With r²SCAN, we obtain for thortveitite-type Sc2Ge2O7 (space group C2/m) (at 9 GPa) an average volume per atom of 12 Å³/atom.
Calculations on Cu3Au-type TiPt$_3$ (uniaxial [001] strain of -0.5%) with optB88-vdW (remark: doubtful) yield a density of states within about 0.2 eV of the Fermi energy of 0.542 states/eV per atom.
Calculations on CsGdO$_2$ (space group P6$_3$/mmc, no. 194) (+3% (0001) biaxial strain) with MACE-MPA-0+D3(BJ) (machine-learned potential) yield a strain energy of 19.45 meV/atom and a half-trace of the in-plane stress tensor (compression negative) of 5.320 GPa.
With LDA, we obtain for Zn$_3$CuO$_4$ (space group P$\bar{4}$3m, no. 215) a magnetic moment of 0.1 μ_B/atom.
Calculations on Mg$_3$Y$_2$Co$_2$ (space group C2/m, no. 12) (+4.5% (010) biaxial strain) with GGA-PBEsol yield an average volume per atom of 21 Å³/atom.
Calculations on C$_6$H$_6$N$_2$O$_4$S (space group Cc, no. 9) (applied [001]–[010] shear of +1.5%) with MACE-MPA-0+D3(BJ) (machine-learned potential) (remark: doubtful: it relaxed to a cell whose proportions differ from the given one's by over 8%) yield a strain energy of 0.036 meV/atom and a shear stress of 0.063 GPa.
With MACE-MPA-0 (machine-learned potential), we obtain for NiPt$_4$Ag$_3$ (space group P3m1, no. 156) an average volume per atom of 16 Å³/atom.
Calculations on CrPtPd6 (space group P4/mmm) with r²SCAN yield a stiffness matrix element C13 of 158.8 GPa, a stiffness matrix element C33 of 228.2 GPa, a stiffness matrix element C44 of 76.52 GPa, a largest on-site spin moment of 3.443 Bohr magnetons, a VRH Poisson's ratio of 0.361 and an isotropic aggregate V$_P$ of 4.589 km/s.